First-principles data

r2SCAN + transition-state theory with a kT/h prefactor gives a Si dangling bond (backed by two Si and one O) near the interface of Al2O3 on Si(001) (0.6 Å into the Si from interface 2, the lower (001) face of Si against Al2O3, total charge 0, reaction: Si• + HF → Si-F + H) (remark: one path at one site in one model; the released atom ends up bonded, not free; an end point may not be fully relaxed; more than one step, with one saddle converged; the path dips below its start; not checked against measurements) a log10(k_forward [s⁻¹]), ZPE included, at 125 °C of 2.4 and a log10(k_forward [s⁻¹]), ZPE included, at 400 °C of 6.9.

RPBE + transition-state theory with a kT/h prefactor gives a Si dangling bond (backed by two Si and one O) near the interface of HfO2/SiO2 on Si(001) (model 2) (0.5 Å into the Si from interface 4, the lower (001) face of Si against SiO2, total charge 0, reaction: Si-H → H in one of that atom's back bonds) (remark: one path at one site in one model; the same calculation in HSE06 missed its lab check) a log10(k_forward [s⁻¹]), ZPE included, at 125 °C of -9.3 and a log10(k_forward [s⁻¹]), ZPE included, at 400 °C of 0.0.

r2SCAN + transition-state theory with a kT/h prefactor predicts that a near-interface Si-O bond (regular, non-defective) in the SiO₂/Si₀.₅Ge₀.₅(001) stack, Si₀.₅Ge₀.₅ strained to Si (0.6 Å into the Si0.5Ge0.5 from interface 1, total charge 0, reaction: Si-O + HF → Si-F + H-O) (remark: one path at one site in one model; not checked against measurements) has a log10(k_forward [s⁻¹]), ZPE included, at 125 °C of 0.6, a log10(k_forward [s⁻¹]), ZPE included, at 400 °C of 5.8, a log10 of the reverse-reaction rate per second with zero-point vibrational energy correction, 125 °C of 8.3 and a log10 of the reverse-reaction rate per second with zero-point vibrational energy correction, 400 °C of 10.4.

HISS + transition-state theory with a kT/h prefactor gives a regular Al–O bond near the Al₂O₃/In₀.₅Ga₀.₅As(110) interface (1.8 Å into the amorphous Al2O3 from interface 1, the upper (110) face of In0.5Ga0.5As against Al2O3, total charge 0, reaction: Al-O + H2 → Al-H + H-O) (remark: one path at one site in one model; may include a change elsewhere in the stack; not checked against measurements) a log10(k_forward [s⁻¹]), ZPE included, at 125 °C of 3.4 and a log10(k_forward [s⁻¹]), ZPE included, at 400 °C of 7.5.

r2SCAN+rVV10 + transition-state theory with a kT/h prefactor gives a near-interface Ge dangling bond backed by three Ge, GeO₂ on Ge(001) (0.9 Å into the Ge from interface 1, total charge 0, reaction: Ge-H + NH3 → Ge-NH2 + H2) (remark: one path at one site in one model; a route with other bond changes is lower; an end point may not be fully relaxed; not checked against measurements) a log10(k_forward [s⁻¹]), ZPE included, at 125 °C of -7.7, a log10(k_forward [s⁻¹]), ZPE included, at 400 °C of 0.9, a log10 of the reverse-reaction rate per second with zero-point vibrational energy correction, 125 °C of -6.9 and a log10 of the reverse-reaction rate per second with zero-point vibrational energy correction, 400 °C of 1.4.

HSE06 + transition-state theory with a kT/h prefactor predicts that a regular O atom near the interface of HfO₂ on Si(001) (0.3 Å into the amorphous HfO2 from interface 1, the upper (001) face of Si against HfO2, total charge +1, reaction: H in a bond of the channel → H on the interface's O) (remark: one path at one site in one model; more than one step, with one saddle converged; not checked against measurements) has a log10(k_forward [s⁻¹]), ZPE included, at 125 °C of -9.1, a log10(k_forward [s⁻¹]), ZPE included, at 400 °C of 0.1, a log10 of the reverse-reaction rate per second with zero-point vibrational energy correction, 125 °C of -0.2 and a log10 of the reverse-reaction rate per second with zero-point vibrational energy correction, 400 °C of 5.4.

r2SCAN + transition-state theory with a kT/h prefactor gives a Si dangling bond (backed by three C) near the interface of SiO2 on the polar faces of 4H-SiC (0.8 Å into the 4H-SiC from interface 1, the Si face, (0001), of 4H-SiC against SiO2, total charge 0, reaction: Si-H + H′2 → Si-H′ + HH′) (remark: one path at one site in one model; an end point may not be fully relaxed; the reactants have a lower arrangement; the same calculation in HSE06 missed its lab check) a log10(k_forward [s⁻¹]), ZPE included, at 125 °C of -20.1 and a log10(k_forward [s⁻¹]), ZPE included, at 400 °C of -6.4.

HSE06 + transition-state theory with a kT/h prefactor predicts that the •Si≡O3 defect near the SiO₂/Si(001) interface (3.1 Å into the amorphous SiO2 from interface 1, total charge 0, reaction: Si-H → bare Si + H on a nearby anion) (remark: one path at one site in one model; this method missed its lab check) has a log10(k_forward [s⁻¹]), ZPE included, at 125 °C of -31.3, a log10(k_forward [s⁻¹]), ZPE included, at 400 °C of -13.0, a log10 of the reverse-reaction rate per second with zero-point vibrational energy correction, 125 °C of 0.7 and a log10 of the reverse-reaction rate per second with zero-point vibrational energy correction, 400 °C of 5.9.

HSE06 + transition-state theory with a kT/h prefactor predicts that oxygen vacancy near the a-Al₂O₃/a-InGa₃Zn₂O₈ interface (2.3 Å into the amorphous InGa3Zn2O8 from interface 2, total charge 0, reaction: the O vacancy + H2 → 2 H on its cations) (remark: one path at one site in one model; only one step of a longer route, starting from an intermediate; not checked against measurements) has a log10(k_forward [s⁻¹]), ZPE included, at 125 °C of 7.0, a log10(k_forward [s⁻¹]), ZPE included, at 400 °C of 9.7, a log10 of the reverse-reaction rate per second with zero-point vibrational energy correction, 125 °C of -5.3 and a log10 of the reverse-reaction rate per second with zero-point vibrational energy correction, 400 °C of 2.4.

HISS + transition-state theory with a kT/h prefactor gives an N vacancy near the interface of SiO₂ on polar Al₀.₂₅Ga₀.₇₅N surfaces (0.7 Å into the Al0.25Ga0.75N from interface 2, the N face, (000-1), of Al0.25Ga0.75N against SiO2, total charge +1, reaction: among the atoms of the N vacancy + H2, a step that breaks Al-H, Ga-H, Ga-H and Si-H and forms Al-H, Ga-H, Ga-H and Si-H) (remark: one path at one site in one model; a more direct path may be much lower; not checked against measurements) a log10(k_forward [s⁻¹]), ZPE included, at 125 °C of -25.6, a log10(k_forward [s⁻¹]), ZPE included, at 400 °C of -9.6, a log10 of the reverse-reaction rate per second with zero-point vibrational energy correction, 125 °C of -25.6 and a log10 of the reverse-reaction rate per second with zero-point vibrational energy correction, 400 °C of -9.6.

HISS + transition-state theory with a kT/h prefactor gives a regular Si-Si bond near the interface of SiO2 on Si0.75Ge0.25(001) strained to Si (1.5 Å into the Si0.75Ge0.25 from interface 1, total charge +1, reaction: Si-H-Si → Si-Si + H on a nearby anion) (remark: one path at one site in one model; not checked against measurements) a log10(k_forward [s⁻¹]), ZPE included, at 125 °C of -11.8, a log10(k_forward [s⁻¹]), ZPE included, at 400 °C of -1.5, a log10 of the reverse-reaction rate per second with zero-point vibrational energy correction, 125 °C of -7.5 and a log10 of the reverse-reaction rate per second with zero-point vibrational energy correction, 400 °C of 1.0.

r2SCAN + transition-state theory with a kT/h prefactor gives a pristine Si-O bond near the interface of HfO₂/SiO₂ on Si-lattice-strained Si₀.₇₅Ge₀.₂₅(001) (1.7 Å into the amorphous SiO2 from interface 1, the upper (001) face of Si0.75Ge0.25 against SiO2, total charge 0, reaction: among the atoms of Si-O + H2O, a step that breaks Hf-O and O-H and forms O-H and Si-O) (remark: one path at one site in one model; a more direct path may be much lower; an end point may not be fully relaxed; not checked against measurements) a log10(k_forward [s⁻¹]), ZPE included, at 125 °C of -24.1, a log10(k_forward [s⁻¹]), ZPE included, at 400 °C of -8.8, a log10 of the reverse-reaction rate per second with zero-point vibrational energy correction, 125 °C of 5.8 and a log10 of the reverse-reaction rate per second with zero-point vibrational energy correction, 400 °C of 9.0.